Calculated properties

GaB2N2P (P3m1)
functional: GW (G0W0@PBE)
computed band gap Eg: 1.9 eV

Pb2RuNbO6 (P4/mcc)
functional: PBE
formation energy per atom: -1.6 eV per atom

La2MgGe3Si3 (Amm2)
functional: revPBE
formation energy per atom: -0.3 eV per atom

LiAu3 (Pm-3m), on the lattice of NiAu3
functional: rSCAN
remark: doubtful
average DOS within approximately ±0.2 eV of the Fermi level: 0.290 states/eV per atom
mean magnitude of the group velocity on the Fermi surface: 7.871 10⁵ m/s